{"compound": "Ir2RhV3", "space_group": "P4/mmm, No. 123", "method": "r²SCAN", "magnetization M [μB per atom]": 0.31}
{"compound": "CuF6Sn", "space_group": "P-1, No. 2", "method": "r²SCAN", "magnetization M [μB per atom]": 0.00}
{"compound": "Cu3ZnFe4O12", "space_group": "Im-3", "method": "r²SCAN+U", "magnetization M [μB per atom]": 0.00}
{"compound": "NaMn2Se3", "space_group": "P-3m1", "method": "r²SCAN", "magnetization M [μB per atom]": 0.00}
{"compound": "Fe4Pt5Zn", "space_group": "P4/mmm, No. 123", "method": "r²SCAN", "magnetization M [μB per atom]": 1.45}
{"compound": "CoFe4MgO8", "space_group": "R3m, No. 160", "method": "r²SCAN+U", "magnetization M [μB per atom]": 0.50}
{"compound": "C16H16ClMnN2O3", "space_group": "P21, No. 4", "method": "r²SCAN+rVV10", "magnetization M [μB per atom]": 0.00}
{"compound": "AgBiNpS4", "space_group": "Imma, No. 74", "method": "r²SCAN+rVV10", "magnetization M [μB per atom]": 0.00}
{"compound": "Br4Li2Mn", "space_group": "Cmmm, No. 65", "method": "r²SCAN+U", "magnetization M [μB per atom]": 0.00}
{"compound": "Br12CsV3", "space_group": "R3c, No. 161", "method": "r²SCAN+U+rVV10", "magnetization M [μB per atom]": 0.25}
{"compound": "GdNiB5O10", "space_group": "P21/c", "method": "r²SCAN+U", "magnetization M [μB per atom]": 0.29}
{"compound": "As2CoLaRh", "space_group": "P4/nmm, No. 129", "method": "r²SCAN", "magnetization M [μB per atom]": 0.22}
{"compound": "FeN6Ti5", "space_group": "C2/m, No. 12", "method": "r²SCAN", "magnetization M [μB per atom]": 0.34}
{"compound": "B4Ta3Ti3", "space_group": "Amm2, No. 38", "method": "r²SCAN", "magnetization M [μB per atom]": 0.04}
{"compound": "LaZrSn", "space_group": "I4/mmm", "method": "r²SCAN", "magnetization M [μB per atom]": 0.61}
{"compound": "C2CuInTi4", "space_group": "P-6m2, No. 187", "method": "r²SCAN", "magnetization M [μB per atom]": 0.09}